DFT results

self-standing TiO2(100) film of 5 cationic layers derived from the bulk brookite structure, indexed on a 9.2 × 5.4 × 5.1 Å cell, bare by r2SCAN+rVV10 (remark: not checked against measurements; these methods wrongly put other TiO2 phases below rutile) -> energy with the rutile-structured bulk (P42/mnm) taken as zero 469.1 meV per cation, bulk energy of the corresponding polymorph with respect to rutile (P42/mnm) -15.8 meV per cation